DFT results

formula, system, theory, remark, result
"BP:C (F-43m, [C] = 1.3×10²¹ cm⁻³, 3.12% of the B sublattice)", "neutral dopants in a periodic supercell, undoped r2SCAN lattice parameters, without SOC", HSE06 on r²SCAN geometries, this method missed its lab check, "optical mass for the same number of electrons added to the frozen bands of the undoped host 0.410 m_e; unscreened ħω_p (undoped host, rigid bands, same electron concentration) 2.12 eV"
bulk GaP (F-43m) in which 1.56% of the phosphorus sites are occupied by silicon (impurity density 3.9×10²⁰ cm⁻³), "neutral dopants in a periodic supercell, undoped r2SCAN lattice parameters, without SOC", LAK on r²SCAN geometries, the same calculation in HSE06 missed its lab check, "optical hole mass with EF shifted rigidly in the undoped host bands to give the same hole count 0.473 m_e; unscreened ħω_p (undoped host, rigid bands, same hole concentration) 1.06 eV"
"AlSb:Ge (F-43m, [Ge] = 1.1×10²¹ cm⁻³, 6.25% of the Sb sublattice)", "periodically arranged neutral impurities, cell dimensions from r2SCAN+rVV10 for the undoped crystal, no spin-orbit interaction", DFT-r2SCAN, the same calculation in HSE06 missed its lab check, "optical hole mass with EF shifted rigidly in the undoped host bands to give the same hole count 0.443 m_e; unscreened ħω_p (undoped host, rigid bands, same hole concentration) 1.83 eV"
bulk AlAs (F-43m) in which 3.12% of the arsenic sites are occupied by tellurium (impurity density 6.8×10²⁰ cm⁻³), "neutral dopants in a periodic supercell, undoped r2SCAN lattice parameters, without SOC", HSE06 on r²SCAN geometries, this method missed its lab check, "optical mass for the same number of electrons added to the frozen bands of the undoped host 0.398 m_e; unscreened ħω_p (undoped host, rigid bands, same electron concentration) 1.54 eV"
HfS2 (P-3m1) with Cl on 5.56% of the S sites (1.7×10²¹ cm⁻³), "bulk layered crystal, periodic array of neutral dopants, at the undoped r2SCAN+rVV10 lattice, no spin-orbit coupling", LAK on r²SCAN+rVV10 geometries, the same calculation in HSE06 missed its lab check, "optical mass for the same number of electrons added to the frozen bands of the undoped host 0.752 m_e; unscreened ħω_p (undoped host, rigid bands, same electron concentration) 1.74 eV"
HfS2 (P-3m1) with N on 5.56% of the S sites (1.7×10²¹ cm⁻³), "bulk layered crystal, periodic array of neutral dopants, at the undoped r2SCAN+rVV10 lattice, no spin-orbit coupling", TASK on r²SCAN+rVV10 geometries, the same calculation in HSE06 missed its lab check, "optical hole mass with EF shifted rigidly in the undoped host bands to give the same hole count 0.954 m_e; unscreened ħω_p (undoped host, rigid bands, same hole concentration) 1.55 eV"
bulk SiGe (F-43m) in which 1.56% of the silicon sites are occupied by vanadium (impurity density 3.7×10²⁰ cm⁻³), "chemically ordered alloy, periodic neutral impurities, r2SCAN lattice of the undoped host, spin-orbit coupling neglected", TASK on r²SCAN geometries, the same calculation in HSE06 missed its lab check, "optical hole mass with EF shifted rigidly in the undoped host bands to give the same hole count 0.273 m_e; unscreened ħω_p (undoped host, rigid bands, same hole concentration) 1.36 eV"
bulk AlAs (F-43m) in which 3.12% of the aluminum sites are occupied by zinc (impurity density 6.8×10²⁰ cm⁻³), "neutral dopants in a periodic supercell, undoped r2SCAN lattice parameters, without SOC", DFT-r2SCAN, the same calculation in HSE06 missed its lab check, "optical hole mass with EF shifted rigidly in the undoped host bands to give the same hole count 0.552 m_e; unscreened ħω_p (undoped host, rigid bands, same hole concentration) 1.31 eV"